Simulation summary

Formula; Symmetry; System; Method; Electron affinity [eV]
CdHg4Se4Te; I-4m2; (100) surface, 6.6 Å film; vdW-DF-cx; 4.67